Relaxed structures from a DFT study of Al substituting for Ta at the (11-22) twin boundary in WC-type TaN

They can include metastable forms and reference structures, such as a clean host or a free molecule. Learned potentials proposed many of the starting structures, and made any amorphous part.

A periodic cell (AlN104Ta103), relaxed in r2SCAN with the first 24 atoms held:
208
Lattice="5.0862 8.2328 0 -5.0862 8.2328 0 0 0 28.5734" pbc="T T T"
Ta 1.896 4.995 0.975
N -2.253 6.936 1.042
N 2.833 6.936 1.042
Ta -3.19 9.112 0.975
Ta 1.896 9.111 0.975
N -2.253 11.053 1.042
N 2.833 11.053 1.042
Ta 1.896 13.228 0.975
Ta -0.49 1.99 1.966
Ta -0.49 6.106 1.966
Ta -0.49 10.223 1.966
Ta -0.49 14.339 1.966
Ta 0.49 4.048 26.608
Ta -4.596 8.164 26.608
Ta 0.49 8.165 26.608
Ta 0.49 12.281 26.608
N -2.832 4.878 27.531
N 2.254 4.878 27.531
N -2.832 8.995 27.531
N 2.254 8.995 27.531
Ta -1.896 7.053 27.599
Ta 3.19 7.053 27.599
Ta -1.896 11.17 27.599
Ta 3.19 11.17 27.599
N 0.365 3.984 2.122
N -4.721 8.101 2.122
N 0.365 8.101 2.122
N 0.365 12.217 2.123
N -2.198 5.039 3.003
N 2.889 5.039 3.003
Ta -3.054 7.105 3.028
Ta 2.033 7.105 3.028
N -2.198 9.156 3.003
N 2.889 9.155 3.003
Ta -3.053 11.222 3.028
Ta 2.033 11.222 3.028
N 0.334 1.999 4.05
N 0.334 6.115 4.048
Ta -0.493 4.064 4.052
Ta -0.493 8.181 4.052
Ta 4.593 8.179 4.053
N 0.334 10.232 4.05
Ta -0.493 12.296 4.054
N 0.334 14.348 4.051
Ta -3.036 5.104 5.09
Ta 2.052 5.102 5.088
N -2.194 7.158 5.086
N 2.895 7.156 5.085
Ta -3.036 9.22 5.088
Ta 2.051 9.22 5.087
N -2.193 11.274 5.086
N 2.892 11.274 5.088
Ta -0.495 2.038 6.114
N 0.355 4.092 6.113
Ta -0.494 6.154 6.112
N -4.732 8.209 6.112
N 0.356 8.21 6.108
Ta -0.494 10.27 6.117
N 0.354 12.325 6.121
Ta -0.493 14.384 6.118
N -2.186 5.144 7.144
N 2.906 5.137 7.146
Ta -3.035 7.202 7.144
Ta 2.055 7.197 7.138
N -2.187 9.262 7.137
N 2.899 9.259 7.14
Ta -3.032 11.316 7.144
Ta 2.052 11.317 7.147
N 0.354 2.076 8.17
Ta -0.49 4.133 8.173
N 0.359 6.181 8.164
Ta -0.479 8.248 8.168
Ta 4.595 8.246 8.174
N 0.359 10.304 8.183
Ta -0.487 12.351 8.19
N 0.36 14.42 8.178
Ta -3.019 5.194 9.208
Ta 2.063 5.183 9.2
N -2.175 7.247 9.211
N 2.907 7.241 9.203
Ta -3.031 9.306 9.2
Ta 2.05 9.288 9.193
N -2.175 11.352 9.201
N 2.901 11.366 9.194
N 0.396 8.262 10.128
Ta -0.491 2.102 10.231
N 0.346 4.168 10.224
Ta -0.46 6.241 10.232
N -4.746 8.285 10.24
N 0.354 12.405 10.24
Ta -0.476 14.459 10.236
Ta -0.474 10.28 10.298
N -2.267 9.41 11.237
Ta -3.03 11.406 11.236
N -2.157 5.284 11.283
N 2.925 5.251 11.27
Ta -3.008 7.342 11.274
Ta 2.015 7.303 11.26
N 2.877 9.365 11.299
Ta 2.071 11.442 11.261
N 0.406 14.567 12.149
N 0.385 2.176 12.166
N 0.429 6.146 12.155
N 0.421 10.521 12.173
Ta -0.444 4.148 12.306
Ta 4.609 8.292 12.328
Ta -0.437 12.427 12.328
N 2.841 7.444 13.223
N -2.211 11.545 13.231
Ta 1.977 5.245 13.308
Ta -3.156 5.325 13.311
N -2.191 7.497 13.267
Al -0.188 7.511 13.27
Ta -3.146 9.435 13.259
Ta 1.776 9.418 13.289
N 2.871 11.648 13.255
Ta 3.146 7.376 15.246
Ta -1.938 3.242 15.265
N -2.867 5.394 15.348
N 2.255 5.4 15.329
Ta -2.02 7.369 15.316
N -2.846 9.546 15.312
N 2.212 9.558 15.304
Ta -1.908 11.479 15.271
Ta 0.459 2.136 16.24
Ta 0.464 6.273 16.208
Ta 0.458 10.387 16.266
Ta 0.463 14.482 16.252
N -0.391 4.257 16.389
N -0.408 8.382 16.401
N 4.696 8.378 16.398
N -0.384 12.487 16.415
Ta -2.049 5.245 17.322
Ta 3.031 5.256 17.311
N -2.924 7.32 17.319
N 2.168 7.319 17.274
Ta -2.058 9.377 17.32
Ta 3.03 9.369 17.307
N -2.91 11.439 17.286
N 2.176 11.434 17.298
N -0.351 2.128 18.329
Ta 0.477 4.183 18.326
N -0.354 6.245 18.331
Ta -4.615 8.295 18.337
Ta 0.475 8.293 18.329
N -0.352 10.358 18.344
Ta 0.477 12.412 18.345
N -0.354 14.476 18.339
N -2.904 5.198 19.377
N 2.18 5.201 19.37
Ta -2.063 7.252 19.378
Ta 3.021 7.253 19.37
N -2.908 9.316 19.377
N 2.181 9.314 19.37
Ta -2.064 11.372 19.375
Ta 3.025 11.367 19.373
Ta 0.487 2.087 20.397
N -0.36 4.145 20.397
Ta 0.488 6.201 20.396
N -0.36 8.261 20.398
N 4.725 8.262 20.399
Ta 0.488 10.316 20.4
N -0.361 12.378 20.402
Ta 0.486 14.435 20.401
Ta -2.051 5.152 21.43
Ta 3.033 5.154 21.429
N -2.901 7.211 21.432
N 2.185 7.211 21.428
Ta -2.052 9.27 21.43
Ta 3.034 9.269 21.428
N -2.901 11.328 21.43
N 2.186 11.326 21.43
N -0.355 2.044 22.459
Ta 0.494 4.105 22.458
N -0.354 6.16 22.459
Ta -4.593 8.221 22.459
Ta 0.494 8.22 22.459
N -0.355 10.277 22.46
Ta 0.494 12.337 22.46
N -0.355 14.394 22.46
N -2.893 5.106 23.486
N 2.193 5.107 23.486
Ta -2.051 7.169 23.486
Ta 3.035 7.169 23.485
N -2.893 9.223 23.486
N 2.193 9.223 23.486
Ta -2.051 11.286 23.486
Ta 3.035 11.285 23.486
Ta 0.493 2.011 24.521
N -0.334 4.062 24.523
Ta 0.493 6.127 24.521
N -0.334 8.178 24.523
N 4.752 8.179 24.523
Ta 0.493 10.243 24.521
N -0.334 12.295 24.523
Ta 0.493 14.36 24.521
Ta -2.032 5.051 25.546
Ta 3.054 5.051 25.546
Ta -2.032 9.167 25.546
Ta 3.054 9.167 25.546
N -2.889 7.1 25.57
N 2.197 7.101 25.57
N -2.889 11.217 25.569
N 2.197 11.217 25.57
N -0.365 1.929 26.452
N -0.365 6.045 26.452
N -0.365 10.162 26.452
N -0.365 14.278 26.452

A periodic cell (AlN104Ta103), relaxed in r2SCAN with the first 24 atoms held:
208
Lattice="5.0862 8.2328 0 -5.0862 8.2328 0 0 0 28.5734" pbc="T T T"
Ta 1.896 4.995 0.975
N -2.253 6.936 1.042
N 2.833 6.936 1.042
Ta -3.19 9.112 0.975
Ta 1.896 9.111 0.975
N -2.253 11.053 1.042
N 2.833 11.053 1.042
Ta 1.896 13.228 0.975
Ta -0.49 1.99 1.966
Ta -0.49 6.106 1.966
Ta -0.49 10.223 1.966
Ta -0.49 14.339 1.966
Ta 0.49 4.048 26.608
Ta -4.596 8.164 26.608
Ta 0.49 8.165 26.608
Ta 0.49 12.281 26.608
N -2.832 4.878 27.531
N 2.254 4.878 27.531
N -2.832 8.995 27.531
N 2.254 8.995 27.531
Ta -1.896 7.053 27.599
Ta 3.19 7.053 27.599
Ta -1.896 11.17 27.599
Ta 3.19 11.17 27.599
N 0.361 3.985 2.12
N -4.726 8.102 2.12
N 0.361 8.101 2.12
N 0.36 12.218 2.12
N -2.206 5.039 3.001
N 2.88 5.038 3.002
Ta -3.061 7.106 3.026
Ta 2.026 7.105 3.026
N -2.206 9.155 3.001
N 2.88 9.155 3.001
Ta -3.061 11.222 3.026
Ta 2.025 11.222 3.026
N 0.322 2 4.047
Ta -0.506 4.064 4.05
N 0.322 6.115 4.047
Ta -0.506 8.18 4.05
Ta 4.58 8.18 4.05
N 0.321 10.233 4.047
N 0.321 14.349 4.047
Ta -0.506 12.297 4.05
Ta -3.053 5.104 5.084
Ta 2.034 5.102 5.087
N -2.21 7.158 5.083
N 2.876 7.157 5.085
Ta -3.052 9.221 5.086
Ta 2.034 9.219 5.085
N -2.211 11.274 5.085
N 2.876 11.274 5.083
Ta -0.516 2.038 6.111
N 0.333 4.092 6.109
Ta -0.516 6.152 6.111
N -4.754 8.21 6.109
N 0.333 8.208 6.107
Ta -0.517 10.271 6.11
N 0.331 12.327 6.11
Ta -0.517 14.387 6.112
N -2.212 5.142 7.137
N 2.872 5.141 7.147
Ta -3.062 7.202 7.14
Ta 2.025 7.196 7.142
N -2.212 9.26 7.138
N 2.873 9.258 7.136
Ta -3.062 11.315 7.146
Ta 2.023 11.318 7.137
N 0.331 2.076 8.162
Ta -0.518 4.128 8.17
N 0.333 6.184 8.169
Ta -0.521 8.243 8.163
Ta 4.567 8.248 8.168
N 0.326 10.309 8.162
Ta -0.522 12.365 8.172
N 0.329 14.426 8.168
Ta -3.062 5.187 9.193
Ta 2.025 5.165 9.215
N -2.22 7.238 9.193
N 2.866 7.24 9.189
Ta -3.05 9.297 9.206
Ta 2.021 9.299 9.188
N -2.224 11.358 9.215
N 2.863 11.363 9.188
Ta -0.525 2.108 10.221
N 0.322 4.155 10.239
Ta -0.526 6.216 10.223
N -4.765 8.292 10.244
N 0.304 8.285 10.222
Ta -0.527 10.336 10.218
N 0.311 12.416 10.222
Ta -0.514 14.467 10.232
Ta 1.991 7.305 11.237
N -2.164 9.338 11.182
Ta 2.007 11.425 11.248
N -2.224 5.245 11.262
N 2.855 5.249 11.277
Ta -3.057 7.317 11.286
N 2.834 9.375 11.276
Ta -3.093 11.35 11.341
N 0.254 2.208 12.141
N 0.332 6.315 12.135
N 0.321 10.434 12.147
N 0.36 14.554 12.164
Ta -0.503 4.146 12.317
Ta -0.572 8.287 12.301
Ta 4.512 8.315 12.296
Ta -0.489 12.421 12.297
N -2.197 7.299 13.226
N 2.754 7.481 13.205
N 2.793 11.592 13.243
Ta -3.177 5.305 13.321
Ta 1.848 5.353 13.309
Ta 1.824 9.425 13.302
N -2.163 11.798 13.297
Al -4.284 8.407 14.549
Ta -1.903 7.339 15.234
Ta 3.201 7.381 15.212
Ta -1.953 11.429 15.248
Ta -1.907 3.244 15.259
N -2.789 5.345 15.349
N 2.269 5.429 15.322
N -2.91 9.549 15.333
N 2.259 9.538 15.317
Ta 0.489 10.362 16.25
Ta 0.517 2.237 16.328
Ta 0.527 6.236 16.259
N 4.808 8.4 16.337
Ta 0.553 14.462 16.254
N -0.339 4.265 16.437
N -0.355 8.358 16.402
N -0.361 12.45 16.389
Ta -2.003 5.241 17.329
Ta 3.085 5.25 17.299
N -2.858 7.307 17.317
N 2.229 7.32 17.278
Ta -2.02 9.358 17.324
Ta 3.084 9.371 17.304
N -2.864 11.446 17.327
N 2.223 11.421 17.305
Ta -4.556 8.296 18.338
Ta 0.52 8.292 18.334
N -0.313 10.349 18.34
Ta 0.517 12.4 18.332
N -0.31 14.471 18.332
N -0.311 2.131 18.363
Ta 0.522 4.196 18.37
N -0.313 6.249 18.352
N -2.867 5.194 19.38
N 2.228 5.204 19.379
Ta -2.025 7.251 19.38
Ta 3.067 7.254 19.366
N -2.867 9.314 19.383
N 2.223 9.31 19.371
Ta -2.023 11.369 19.381
Ta 3.062 11.365 19.382
Ta 0.522 2.084 20.41
N -0.327 4.146 20.416
Ta 0.524 6.206 20.408
N -0.326 8.262 20.404
N 4.761 8.258 20.401
Ta 0.522 10.314 20.4
N -0.326 12.376 20.402
Ta 0.521 14.431 20.399
Ta -2.024 5.152 21.435
Ta 3.065 5.154 21.432
N -2.873 7.21 21.436
N 2.218 7.212 21.432
Ta -2.022 9.268 21.434
Ta 3.064 9.267 21.431
N -2.871 11.328 21.437
N 2.214 11.325 21.435
N -0.331 2.043 22.465
Ta 0.519 4.105 22.465
N -0.331 6.161 22.466
Ta -4.568 8.219 22.462
Ta 0.519 8.221 22.463
N -0.33 10.276 22.463
Ta 0.518 12.336 22.461
N -0.33 14.392 22.462
N -2.875 5.106 23.49
N 2.213 5.107 23.49
Ta -2.033 7.168 23.489
Ta 3.054 7.169 23.488
N -2.874 9.222 23.49
N 2.212 9.222 23.489
Ta -2.032 11.285 23.489
Ta 3.054 11.284 23.489
Ta 0.507 2.01 24.524
N -0.32 4.062 24.527
Ta 0.507 6.128 24.524
N -0.32 8.179 24.526
N 4.766 8.178 24.526
Ta 0.507 10.243 24.524
N -0.32 12.295 24.526
Ta 0.507 14.359 24.523
Ta -2.024 5.05 25.548
Ta 3.062 5.051 25.548
Ta -2.024 9.167 25.548
Ta 3.062 9.167 25.548
N -2.88 7.1 25.572
N 2.207 7.1 25.572
N -2.88 11.216 25.572
N 2.206 11.216 25.572
N -0.359 1.929 26.454
N -0.36 6.046 26.454
N -0.359 10.163 26.453
N -0.359 14.279 26.453

A periodic cell (AlN104Ta103), relaxed in r2SCAN with the first 24 atoms held:
208
Lattice="5.0862 8.2328 0 -5.0862 8.2328 0 0 0 28.5734" pbc="T T T"
Ta 1.896 4.995 0.975
N -2.253 6.936 1.042
N 2.833 6.936 1.042
Ta -3.19 9.112 0.975
Ta 1.896 9.111 0.975
N -2.253 11.053 1.042
N 2.833 11.053 1.042
Ta 1.896 13.228 0.975
Ta -0.49 1.99 1.966
Ta -0.49 6.106 1.966
Ta -0.49 10.223 1.966
Ta -0.49 14.339 1.966
Ta 0.49 4.048 26.608
Ta -4.596 8.164 26.608
Ta 0.49 8.165 26.608
Ta 0.49 12.281 26.608
N -2.832 4.878 27.531
N 2.254 4.878 27.531
N -2.832 8.995 27.531
N 2.254 8.995 27.531
Ta -1.896 7.053 27.599
Ta 3.19 7.053 27.599
Ta -1.896 11.17 27.599
Ta 3.19 11.17 27.599
N 0.363 3.986 2.124
N -4.723 8.102 2.123
N 0.364 8.102 2.123
N 0.363 12.218 2.123
N -2.201 5.04 3.004
N 2.885 5.04 3.005
Ta -3.056 7.107 3.029
Ta 2.03 7.106 3.03
N -2.201 9.157 3.004
N 2.885 9.156 3.005
Ta -3.056 11.224 3.029
Ta 2.03 11.223 3.029
N 0.329 2.002 4.051
Ta -0.498 4.066 4.055
N 0.329 6.117 4.052
Ta -0.498 8.182 4.054
Ta 4.588 8.182 4.055
N 0.329 10.234 4.051
Ta -0.499 12.299 4.054
N 0.329 14.351 4.052
Ta -3.043 5.108 5.09
Ta 2.043 5.106 5.093
N -2.2 7.16 5.089
N 2.885 7.159 5.092
Ta -3.042 9.224 5.091
Ta 2.044 9.222 5.092
N -2.201 11.278 5.089
N 2.886 11.277 5.088
Ta -0.503 2.042 6.117
N 0.345 4.099 6.115
Ta -0.503 6.156 6.118
N -4.741 8.214 6.116
N 0.346 8.211 6.118
Ta -0.503 10.274 6.115
N 0.344 12.331 6.115
Ta -0.504 14.39 6.119
N -2.198 5.148 7.144
Ta -3.045 7.207 7.147
N -2.196 9.262 7.144
N 2.889 9.261 7.147
Ta 2.039 11.322 7.146
N 2.887 5.144 7.154
Ta 2.04 7.199 7.154
Ta -3.042 11.322 7.154
N 0.349 2.079 8.176
Ta -0.502 4.139 8.183
N 0.35 6.194 8.181
Ta -0.503 8.253 8.179
Ta 4.585 8.253 8.179
N 0.347 10.311 8.173
Ta -0.509 12.365 8.178
N 0.345 14.43 8.176
Ta -3.041 5.189 9.199
Ta 2.046 5.167 9.23
N -2.197 7.248 9.198
N 2.889 7.247 9.209
Ta -3.04 9.308 9.204
Ta 2.047 9.304 9.203
N -2.203 11.378 9.202
N 2.884 11.367 9.197
Ta -0.474 2.119 10.234
N 0.337 4.195 10.222
Ta -0.493 6.219 10.238
N -4.752 8.295 10.239
N 0.335 8.292 10.237
Ta -0.501 10.347 10.233
N 0.332 12.406 10.237
Ta -0.498 14.459 10.244
N -2.198 5.257 11.293
N 2.905 5.27 11.283
Ta -3.042 7.313 11.256
Ta 2.043 7.304 11.268
N -2.189 9.365 11.3
N 2.897 9.377 11.286
Al -3.048 11.34 11.264
Ta 2.038 11.423 11.251
N 0.436 2.202 12.136
N 0.368 10.421 12.149
N 0.374 6.301 12.169
N 0.371 14.552 12.162
Ta -0.467 4.158 12.309
Ta -0.484 8.302 12.311
Ta 4.618 8.32 12.319
Ta -0.501 12.384 12.308
N -2.237 7.479 13.24
N 2.849 7.498 13.247
N -2.302 11.546 13.186
N 2.837 11.609 13.238
Ta -3.217 5.31 13.293
Ta 1.914 5.265 13.277
Ta -3.17 9.442 13.295
Ta 1.905 9.431 13.301
Ta -1.914 11.474 15.239
Ta -1.917 3.253 15.258
N -2.845 5.42 15.316
N 2.239 5.416 15.304
Ta -1.915 7.364 15.257
Ta 3.174 7.361 15.256
N -2.843 9.541 15.323
N 2.254 9.531 15.322
Ta 0.482 2.135 16.245
Ta 0.477 6.246 16.241
Ta 0.481 10.367 16.237
Ta 0.482 14.485 16.244
N -0.374 4.254 16.404
N -0.373 8.368 16.401
N 4.713 8.37 16.4
N -0.373 12.485 16.398
Ta -2.04 5.25 17.308
Ta 3.049 5.245 17.301
N -2.895 7.317 17.285
N 2.191 7.313 17.281
Ta -2.037 9.368 17.306
Ta 3.049 9.364 17.307
N -2.894 11.431 17.28
N 2.191 11.432 17.285
N -0.336 2.121 18.331
Ta 0.491 4.173 18.331
N -0.336 6.237 18.33
Ta -4.594 8.289 18.331
Ta 0.492 8.289 18.329
N -0.337 10.354 18.33
Ta 0.491 12.405 18.329
N -0.337 14.468 18.329
N -2.891 5.194 19.368
N 2.196 5.193 19.365
Ta -2.049 7.248 19.368
Ta 3.037 7.247 19.366
N -2.891 9.311 19.368
N 2.195 9.31 19.367
Ta -2.048 11.364 19.367
Ta 3.037 11.364 19.368
Ta 0.5 2.08 20.395
N -0.348 4.141 20.395
Ta 0.5 6.197 20.394
N -0.348 8.257 20.394
N 4.738 8.257 20.395
Ta 0.5 10.313 20.394
N -0.348 12.373 20.394
Ta 0.5 14.429 20.394
Ta -2.041 5.149 21.425
Ta 3.045 5.149 21.425
N -2.891 7.207 21.425
N 2.196 7.207 21.425
Ta -2.041 9.266 21.425
Ta 3.045 9.265 21.425
N -2.89 11.323 21.425
N 2.196 11.323 21.425
N -0.346 2.041 22.456
Ta 0.502 4.101 22.456
N -0.346 6.157 22.456
Ta -4.584 8.217 22.456
Ta 0.502 8.217 22.456
N -0.346 10.274 22.456
Ta 0.502 12.334 22.456
N -0.346 14.39 22.456
N -2.887 5.104 23.483
N 2.2 5.104 23.483
Ta -2.044 7.166 23.483
Ta 3.042 7.166 23.483
N -2.886 9.22 23.483
N 2.2 9.22 23.483
Ta -2.044 11.283 23.483
Ta 3.042 11.283 23.483
Ta 0.498 2.009 24.519
N -0.33 4.06 24.521
Ta 0.498 6.125 24.519
N -0.329 8.177 24.521
N 4.757 8.177 24.521
Ta 0.498 10.242 24.519
N -0.33 12.293 24.521
Ta 0.498 14.358 24.519
Ta -2.03 5.05 25.544
Ta 3.056 5.05 25.544
Ta -2.03 9.166 25.545
Ta 3.056 9.166 25.545
N -2.886 7.099 25.568
N 2.2 7.099 25.568
N -2.886 11.216 25.568
N 2.201 11.216 25.568
N -0.363 1.928 26.451
N -0.363 6.045 26.451
N -0.363 10.161 26.45
N -0.363 14.277 26.45

A periodic cell (AlN104Ta103), relaxed in r2SCAN with the first 24 atoms held:
208
Lattice="5.0862 8.2328 0 -5.0862 8.2328 0 0 0 28.5734" pbc="T T T"
Ta 1.896 4.995 0.975
N -2.253 6.936 1.042
N 2.833 6.936 1.042
Ta -3.19 9.112 0.975
Ta 1.896 9.111 0.975
N -2.253 11.053 1.042
N 2.833 11.053 1.042
Ta 1.896 13.228 0.975
Ta -0.49 1.99 1.966
Ta -0.49 6.106 1.966
Ta -0.49 10.223 1.966
Ta -0.49 14.339 1.966
Ta 0.49 4.048 26.608
Ta -4.596 8.164 26.608
Ta 0.49 8.165 26.608
Ta 0.49 12.281 26.608
N -2.832 4.878 27.531
N 2.254 4.878 27.531
N -2.832 8.995 27.531
N 2.254 8.995 27.531
Ta -1.896 7.053 27.599
Ta 3.19 7.053 27.599
Ta -1.896 11.17 27.599
Ta 3.19 11.17 27.599
N 0.363 3.985 2.124
N -4.723 8.102 2.124
N 0.363 8.101 2.124
N 0.363 12.218 2.124
N -2.2 5.04 3.006
N 2.885 5.04 3.006
Ta -3.056 7.106 3.03
Ta 2.03 7.106 3.03
N -2.201 9.156 3.006
N 2.886 9.156 3.005
Ta -3.056 11.223 3.03
Ta 2.03 11.223 3.029
N 0.33 2 4.054
Ta -0.497 4.064 4.056
N 0.33 6.116 4.053
Ta -0.498 8.181 4.055
Ta 4.589 8.182 4.055
N 0.33 10.233 4.053
Ta -0.497 12.298 4.055
N 0.33 14.35 4.053
Ta -3.041 5.105 5.091
Ta 2.045 5.104 5.092
N -2.199 7.159 5.091
N 2.887 7.159 5.09
Ta -3.041 9.222 5.092
Ta 2.045 9.222 5.091
N -2.2 11.275 5.092
N 2.888 11.275 5.091
Ta -0.501 2.039 6.121
N 0.347 4.093 6.12
Ta -0.502 6.154 6.119
N -4.739 8.212 6.119
N 0.347 8.211 6.117
Ta -0.502 10.272 6.118
N 0.347 12.328 6.117
Ta -0.502 14.389 6.118
N -2.194 5.143 7.149
N 2.89 5.143 7.15
Ta 2.042 7.202 7.148
N 2.892 9.261 7.147
Ta 2.043 11.319 7.148
Ta -3.044 7.204 7.15
N -2.196 9.261 7.151
Ta -3.045 11.317 7.154
N 0.351 2.075 8.188
Ta -0.498 4.126 8.185
N 0.349 6.189 8.176
Ta -0.502 8.249 8.176
Ta 4.589 8.253 8.181
N 0.348 10.31 8.176
Ta -0.501 12.365 8.178
N 0.35 14.427 8.175
Ta -3.036 5.184 9.205
Ta 2.046 5.175 9.21
N -2.198 7.243 9.209
N 2.888 7.247 9.196
Ta -3.032 9.302 9.223
Ta 2.052 9.303 9.203
N -2.198 11.362 9.218
N 2.897 11.359 9.209
Ta -0.5 6.218 10.233
N -4.743 8.287 10.248
N 0.331 8.289 10.233
Ta -0.5 10.341 10.236
N 0.338 12.41 10.232
Ta -0.493 14.463 10.231
Ta -0.478 2.102 10.27
N 0.342 4.159 10.257
Ta 2.026 7.298 11.243
N -2.194 5.249 11.282
N 2.888 5.257 11.279
Ta -3.057 7.31 11.281
N -2.176 9.361 11.283
N 2.894 9.361 11.295
Ta -3.039 11.414 11.313
Ta 2.045 11.415 11.264
N 0.382 2.194 12.235
N 0.358 6.314 12.15
N 0.368 10.416 12.16
N 0.37 14.519 12.155
Ta -0.474 4.18 12.34
Ta 4.544 8.241 12.335
Ta -0.495 8.28 12.302
Ta -0.46 12.421 12.301
N 2.799 7.457 13.231
N 2.83 11.584 13.247
Ta -3.165 5.296 13.314
Ta 1.879 5.352 13.319
N -2.191 7.439 13.253
Al -3.369 9.282 13.304
Ta 1.89 9.413 13.313
N -2.179 11.748 13.268
Ta -1.902 7.336 15.243
N -2.898 9.627 15.165
Ta -1.921 11.504 15.246
Ta -1.916 3.249 15.262
N -2.822 5.402 15.331
N 2.254 5.429 15.332
Ta 3.187 7.378 15.258
N 2.232 9.54 15.33
Ta 0.476 2.134 16.233
Ta 0.483 6.247 16.247
Ta 0.469 10.375 16.243
Ta 0.485 14.489 16.236
N -0.372 4.249 16.411
N -0.379 8.376 16.387
N 4.714 8.385 16.406
N -0.372 12.493 16.398
Ta -2.036 5.248 17.314
Ta 3.049 5.255 17.31
N -2.897 7.323 17.27
N 2.189 7.321 17.285
Ta -2.05 9.372 17.276
Ta 3.044 9.371 17.31
N -2.9 11.433 17.271
N 2.189 11.434 17.296
N -0.335 2.124 18.33
Ta 0.493 4.173 18.333
N -0.337 6.242 18.33
Ta -4.593 8.295 18.327
Ta 0.484 8.294 18.325
N -0.345 10.352 18.323
Ta 0.49 12.41 18.33
N -0.337 14.475 18.329
N -2.893 5.198 19.369
N 2.195 5.196 19.368
Ta -2.052 7.254 19.362
Ta 3.036 7.252 19.368
N -2.889 9.312 19.357
N 2.192 9.313 19.368
Ta -2.05 11.363 19.361
Ta 3.035 11.367 19.37
Ta 0.5 2.082 20.393
N -0.349 4.143 20.395
Ta 0.499 6.199 20.393
N -0.351 8.259 20.391
N 4.737 8.26 20.393
Ta 0.497 10.315 20.392
N -0.351 12.375 20.393
Ta 0.499 14.433 20.393
Ta -2.043 5.152 21.424
Ta 3.044 5.15 21.424
N -2.891 7.21 21.423
N 2.194 7.209 21.424
Ta -2.043 9.268 21.422
Ta 3.043 9.268 21.425
N -2.891 11.325 21.423
N 2.194 11.326 21.425
N -0.347 2.042 22.455
Ta 0.502 4.103 22.455
N -0.347 6.159 22.455
Ta -4.585 8.22 22.455
Ta 0.501 8.22 22.454
N -0.348 10.275 22.454
Ta 0.501 12.336 22.455
N -0.347 14.392 22.455
N -2.887 5.106 23.482
N 2.199 5.105 23.482
Ta -2.045 7.168 23.482
Ta 3.041 7.168 23.482
N -2.887 9.222 23.482
N 2.199 9.222 23.483
Ta -2.045 11.284 23.482
Ta 3.041 11.284 23.483
Ta 0.497 2.01 24.519
N -0.33 4.061 24.52
Ta 0.497 6.126 24.519
N -0.33 8.178 24.52
N 4.756 8.178 24.52
Ta 0.497 10.243 24.518
N -0.33 12.294 24.52
Ta 0.497 14.359 24.518
Ta 3.056 5.05 25.544
Ta -2.03 5.05 25.544
Ta -2.03 9.167 25.544
Ta 3.056 9.167 25.544
N -2.886 7.1 25.567
N 2.2 7.1 25.568
N -2.886 11.216 25.567
N 2.2 11.216 25.568
N -0.363 6.045 26.45
N -0.363 10.161 26.45
N -0.363 14.278 26.45
N -0.363 1.928 26.45
